3C-SiC [F-43m], Ag on Si's site, 3C polytype, charge 0, spin 3/2, about Td symmetry, nucleus: Si with 4 C at 1.88 to 1.89 Å, 6.18 Å from the atom with the most spin, mean of 12 alike by r2SCAN on HSE06 geometries → Voronoi atomic spin population ρ 0.004 electrons
silicon-I, Te–O complex (Te_Si–O_i), charge +1, spin 1/2, about Cs symmetry, nucleus: Te with 4 Si at 2.58 to 2.68 Å, part of the defect, 2.68 Å from the atom with the most spin by r2SCAN on HSE06 geometries (remark: probably depends on the cell's size) → Voronoi atomic spin population ρ 0.013 electrons
α-Al2O3 [R-3c], C on Al's site next to Zr on Al's site, charge +1, spin 1/2, about C3 symmetry, nucleus: Al with 6 O at 1.77 to 2.21 Å, 3.0 Å from the atom with the most spin, mean of 3 alike by DD-PBE0 on HSE06 geometries (remark: this charge is never the stable one) → Voronoi atomic spin population ρ 0.003 electrons
α-quartz silica [P3221], C–K complex (C_O–K_i), charge +1, spin 1, about C1 symmetry, nucleus: Si with 3 O at 1.59 to 1.63 Å and 1 C at 1.82 Å, 1.82 Å from the atom with the most spin by PBEsol on HSE06 geometries → Voronoi atomic spin population ρ 0.039 electrons
monoclinic hafnium oxide [P21/c], In–S complex (In_Hf–S_O), charge 0, spin 1/2, on the O site with 3 Hf at a mean 2.08 Å, about C1 symmetry, nucleus: Hf with 7 O at 2.07 to 2.24 Å and 1 S at 2.82 Å, 2.82 Å from the atom with the most spin by PBEsol on HSE06 geometries (remark: this charge is never the stable one) → Voronoi atomic spin population ρ -0.007 electrons
zircon-type ZrSiO4, Al at the Si position, charge 0, spin 1/2, about Cs symmetry, nucleus: Si with 4 O at 1.62 to 1.63 Å, 3.55 Å from the atom with the most spin, mean of 2 alike by HSE06 (remark: a lower, rearranged state exists) → Voronoi atomic spin population ρ 0.000 electrons
baddeleyite (zirconia), C–Ta complex (C_O–Ta_Zr), charge 0, spin 1/2, on the O site with 4 Zr at a mean 2.21 Å, about C1 symmetry, nucleus: Ta with 6 O at 1.95 to 2.28 Å and 1 C at 2.04 Å, part of the defect, 2.04 Å from the atom with the most spin by DD-PBE0 on HSE06 geometries (remark: this charge is never the stable one) → Voronoi atomic spin population ρ -0.008 electrons
zinc-blende indium phosphide [F-43m], P–P complex (P_In–P_In), charge +1, spin 1/2, about C1 symmetry, nucleus: P with 4 In at 2.56 to 2.59 Å, 4.21 Å from the atom with the most spin by DD-PBE0 on HSE06 geometries (remark: this charge is never the stable one) → Voronoi atomic spin population ρ 0.030 electrons